Calculations on SiGe (space group R-3m) with HSEsol yield a theoretical E_g of 0.93 eV. In the lab, Si0.5Ge0.5 (alloy, amorphous) shows an optical gap of 1.43 eV (film, hydrogenated a-Si,Ge:H, about 50 at.% Ge, magnetron sputtered, Tauc plot).